Simulation summary

compound, case, functional, remark, result
a Ga dangling bond (backed by three N) with Ge in place of the Ga near the interface of SiO2 on the polar faces of Al0.25Ga0.75N, "0.5 Å into the Al0.25Ga0.75N from interface 1, the metal face, (0001), of Al0.25Ga0.75N against SiO2", TASK, one site in one model; includes a wider rearrangement of the stack; the same calculation in HSE06 missed its lab check, +1/0 trap level above the Al0.25Ga0.75N valence band edge 1.62 eV
interstitial O atom near the interface of Al2O3 with Al0.25Ga0.75N(0001), "5.4 Å into the Al0.25Ga0.75N from interface 2, the N face, (000-1), of Al0.25Ga0.75N against Al2O3, bonded to 2 Al + 2 Ga at charge +2, bonded to 2 Al + 1 N at charge 0", r2SCAN, one site in one model; includes a wider rearrangement of the stack; the defect moves or rebonds away from this site; the same calculation in HSE06 missed its lab check, +2/0 trap level above the Al0.25Ga0.75N valence band edge 0.87 eV
interstitial H near the interface of Si3N4 on the polar faces of Al0.25Ga0.75N, "5.7 Å into the amorphous Si3N4 from interface 2, the N face, (000-1), of Al0.25Ga0.75N against Si3N4, bonded to 1 N at charge +1, bonded to 1 Si at charge -1", TASK, one site in one model; the defect moves or rebonds away from this site; its depth differs with its charge; the same calculation in HSE06 missed its lab check, +1/-1 trap level above the Al0.25Ga0.75N valence band edge 2.25 eV